- TaNbW2S8 in Pmm2, +4.5% biaxial strain in the (010) plane, other dimensions held: PBE+D3(BJ) mean distance to the nearest neighbour 2.450 Å, shortest distance from Nb to its first shell of neighbours 2.480 Å, longest distance from Nb to its first shell of neighbours 2.514 Å
- Li2PtSb in F-43m, on the lattice of Li2PtGa: PBEsol mean distance to the nearest neighbour 2.592 Å, mean distance from the Sb site to its 8 nearest neighbours 2.592 Å
- ZrTiSi4 in F222, +1.12% shear strain between [010] and [100]: PBE mean distance to the nearest neighbour 2.608 Å, shortest distance from Zr to its first shell of neighbours 2.651 Å, longest distance from Zr to its first shell of neighbours 2.890 Å
- NbTa2O6 in P-3m1, +2.4% biaxial strain in the (0001) plane, other dimensions held: PBE mean distance to the nearest neighbour 2.118 Å, shortest distance from Ta to its first shell of neighbours 2.037 Å, longest distance from Ta to its first shell of neighbours 2.264 Å
- Al2SeS in P-6m2, no. 187, lattice fixed to that of Ga2SeS: PBE+D3(BJ) mean distance to the nearest neighbour 2.391 Å, mean distance from the Al site to its 4 nearest neighbours 2.433 Å
- CdZn3O4 in P3m1, +4.5% uniaxial strain along [0001], other dimensions held: PBEsol mean distance to the nearest neighbour 2.019 Å, shortest distance from O to its first shell of neighbours 1.978 Å, longest distance from O to its first shell of neighbours 2.249 Å
- NbAsO5 in P4/nmm, +2% uniaxial strain along [110], other dimensions held: PBE mean distance to the nearest neighbour 1.728 Å, shortest distance from O to its first shell of neighbours 1.709 Å, longest distance from O to its first shell of neighbours 1.774 Å
- ScSbSe2Te, isolated sheet, +1% equibiaxial in-plane strain: LDA mean distance to the nearest neighbour 2.771 Å, height between the outermost atoms 6.596 Å, shortest distance from Sc to its first shell of neighbours 2.783 Å, longest distance from Sc to its first shell of neighbours 2.802 Å